Computed values

Task: estimate the transition-state theory on ωB97M-V//r2SCAN+rVV10 result for the reaction Hf(NMe2)4 → HfC8H24N4(H)* (in which the surface's O-H bond parts, with what it took from the surface in brackets; Hf(NMe2)4 = tetrakis(dimethylamido)hafnium) at a full inhibitor layer of butanoic acid (bound by nPrCOOH + OH* → C4H7O2* + H2O; 5.0 per nm²), less one molecule per cell, on a-HfO2 with an OH site density of 6.7 sites/nm² (1.19 nm² cell, gas at 10 Pa) (remark: not checked against measurements; a product has no bond to the surface, and might desorb; one patch of a glass that a learned potential made; the product can fall back, so it assumes a further step that takes 1 s; with estimated vibrations).
Answer: log10 of the net rate per site in s⁻¹ at 150 °C, ignoring competing reactions -20.6, log10 of the net rate per site in s⁻¹ at 250 °C, ignoring competing reactions -20.7 and log10 of the net rate per site in s⁻¹ at 350 °C, ignoring competing reactions -20.7

Task: estimate the transition-state theory on r2SCAN+rVV10 result for the reaction [C6H5N]H* + Ru(EtCp)2 → [C6H5N]Ru(EtCp)* + EtCpH (Ru(EtCp)2 = bis(ethylcyclopentadienyl)ruthenium) at a full inhibitor layer of aniline (bound by aniline → C6H6N* + ½ H2; 3.9 per nm²), less one molecule per cell, on Mo(110), with half a layer of O in threefold hollows (2×1) (1.82 nm² cell, gas at 10 Pa) (remark: not checked against measurements; from a constrained structure, not a true saddle; the final products' energy is unknown; with estimated vibrations).
Answer: log10 of the net rate per site in s⁻¹ at 150 °C, ignoring competing reactions -48.7, log10 of the net rate per site in s⁻¹ at 250 °C, ignoring competing reactions -39.6 and log10 of the net rate per site in s⁻¹ at 350 °C, ignoring competing reactions -33.3